According to mBEEF, the neutral selenium vacancy (next to 4 Sr and 2 Y) in tetragonal Sr4YSe5 (space group No. 87) (30 atoms per supercell, pure elements as reference) (remark: doubtful: it includes the strain energy of another functional's geometry) has a formation energy of 4.74 eV.
At the LDA level, a neutral Ru vacancy (next to 6 Hf and 2 Nb) in Hf5NbRu6 (space group Immm) (24-atom cell, from the pure elements) (remark: doubtful: it includes the strain energy of another functional's geometry) shows a formation energy of 2.04 eV.
At the r2SCAN level, neutral nickel on the aluminum site in tetragonal NiAgAl2 (space group No. 123) (32 atoms per supercell, pure elements as reference) shows a formation energy of 0.43 eV.
At the PET-MAD-S 1.6 (machine-learned potential) level, the neutral platinum vacancy (site 1 of 5) in trigonal ordered PtS0.2Se1.6Te0.2 (space group No. 156) (45 atoms per supercell, pure elements as reference) (remark: doubtful: it includes the strain energy of another functional's geometry) shows a formation energy of 3.50 eV.
According to SG4, a neutral Y vacancy (site 1 of 3) in Y5Pd4Ga (space group P4/mmm) (40-atom cell, from the pure elements) (remark: doubtful: it includes the strain energy of another functional's geometry) has a formation energy of 2.74 eV.
At the PBEsol level, the neutral tungsten vacancy in a sheet of TaWS3Se (36 atoms per supercell, pure elements as reference) shows a formation energy of 5.39 eV.
At the PBEsol level, neutral zirconium on the hafnium site in hexagonal HfZr5N6 (space group No. 187) (48 atoms per supercell, pure elements as reference) shows a formation energy of -0.07 eV.
According to r2SCAN, the neutral selenium vacancy (site 1 of 3) in monoclinic ordered PbS0.375Se0.375Te0.25 (space group No. 6) (32 atoms per supercell, pure elements as reference) (remark: doubtful: the cells may differ in a second way, such as a distortion that only some of them made, so their differences needn't come from the stated change) has a formation energy of 2.49 eV.
At the N12 level, the neutral selenium vacancy (site 1 of 3) in triclinic TaW3S5Se3 (space group No. 1) (24 atoms per supercell, pure elements as reference) (remark: doubtful: it includes the strain energy of another functional's geometry) shows a formation energy of 3.29 eV.
At the PBEsol level, the neutral aluminum vacancy (next to 1 N) in monoclinic Ga4Al3N3P4 (space group No. 8) (42 atoms per supercell, pure elements as reference) shows a formation energy of 3.20 eV.
According to r2SCAN, a neutral S vacancy (site 7 of 7) in TiMo3S7Se (space group Pm) (24-atom cell, from the pure elements) (remark: doubtful: it includes the strain energy of another functional's geometry) has a formation energy of 3.19 eV.
At the PBEsol level, a neutral Y vacancy in YHfNi2Al4 (space group Amm2) (32-atom cell, from the pure elements) shows a formation energy of 3.42 eV.
According to MACE-MPA-0 (machine-learned potential), the neutral platinum vacancy in tetragonal MoRhPt (space group No. 107) (27 atoms per supercell, pure elements as reference) has a formation energy of 2.47 eV.
At the r2SCAN level, a neutral interstitial carbon atom in trigonal LaAu2AgAl2 (space group No. 164) (24 atoms per supercell, pure elements as reference) shows a formation energy of 1.45 eV.
According to PET-OMAD-S (machine-learned potential), a neutral Au vacancy in Ti3Rh4Au (space group R-3m) (32-atom cell, from the pure elements) has a formation energy of 1.66 eV.
At the HSE06 level, a neutral Ca-on-La antisite in CaLaPt4Sn2 (space group P-6m2) (32-atom cell, from the pure elements) (remark: doubtful: it includes the strain energy of another functional's geometry) shows a formation energy of 0.92 eV.
At the HSE06+D3(BJ) level, a neutral S vacancy (site 6 of 10) in NbW4S10 (space group Cm) (30-atom cell, from the pure elements) (remark: doubtful: it includes the strain energy of another functional's geometry) shows a formation energy of 3.93 eV.
According to r2SCAN+rVV10, a neutral Ba vacancy (14-fold site) in Ba5Pt2In (space group Fmmm) (32-atom cell, from the pure elements) has a formation energy of 0.59 eV.
According to r2SCAN+D3(BJ)-ATM, neutral interstitial potassium in rhombohedral K4CdBr6 (space group No. 167) (44 atoms per supercell, pure elements as reference) (remark: doubtful: it includes the strain energy of another functional's geometry) has a formation energy of 0.00 eV.
At the SevenNet-0 (machine-learned potential) level, a neutral O interstitial in Sc6NbO12 (space group R-3) (38-atom cell, from the pure elements) shows a formation energy of 1.17 eV.
According to HSE06, neutral chromium on the phosphorus site (9-fold site) in hexagonal UCr6P4 (space group No. 187) (33 atoms per supercell, pure elements as reference) (remark: doubtful: it includes the strain energy of another functional's geometry) has a formation energy of 3.73 eV.
At the PBEsol level, a neutral O interstitial in InAl5N4P2 (space group Cm) (36-atom cell, from the pure elements) shows a formation energy of -2.28 eV.
According to BLYP, a neutral interstitial nitrogen atom in tetragonal Pd9Au2Ag (space group No. 123) (24 atoms per supercell, pure elements as reference) (remark: doubtful: it includes the strain energy of another functional's geometry) has a formation energy of 3.64 eV.
At the r2SCAN level, neutral palladium on the copper site in triclinic Pt8PdCu2 (space group No. 2) (33 atoms per supercell, pure elements as reference) shows a formation energy of 0.32 eV.